First-principles data

monoclinic ZrO2 (space group P21/c), Cl on O's site next to Nb on Zr's site, charge +1, spin 1/2, on the O site with 3 Zr at a mean 2.09 Å, about C1 symmetry, nucleus: Zr with 7 O at 2.05 to 2.26 Å, 3.48 Å from the atom with the most spin | PBEsol on HSE06 geometries (remark: not checked against measurements) | quadrupole coupling eQVzz/h of ⁹¹Zr: -21.6 MHz
ordered Hf0.5Zr0.5O2 (space group Pc, monoclinic), complex of oxygen-site fluorine and oxygen-site nitrogen (F_O–N_O), polar orthorhombic phase, Hf and Zr in alternate (001) planes, charge -1, spin 1/2, on the O site with 1 Hf and 2 Zr at a mean 2.11 Å and the O site with 2 Hf and 2 Zr at a mean 2.19 Å, about C1 symmetry, nucleus: Zr with 7 O at 2.08 to 2.21 Å, 3.31 Å from the atom with the most spin | r²SCAN on HSE06 geometries (remark: not checked against measurements) | quadrupole coupling eQVzz/h of ⁹¹Zr: 11.9 MHz
zircon-type ZrSiO4, complex of oxygen-site fluorine and zirconium-site lanthanum (F_O–La_Zr), charge -1, spin 1/2, about Cs symmetry, nucleus: Zr with 7 O at 2.14 to 2.35 Å and 1 F at 2.38 Å, with the most spin | r²SCAN on HSE06 geometries (remark: not checked against measurements; this charge is never the stable one) | quadrupole coupling eQVzz/h of ⁹¹Zr: -44.8 MHz